* Ta2Mo2O11 (R-3m): r2SCAN+rVV10 shear modulus 29 GPa, Young's modulus 73 GPa
* Li6MnN4 (P-43m), j: 0.1, double counting: fixed, bands: r2scan, kelvin: 600: r2SCAN+DMFT at 600 K with J = 0.1 eV and a fixed double counting magnetic-ion share of the DMFT DOS at the gap edge where that share is smaller (0 if gapless or if a wide band sets the gap) 0.00 %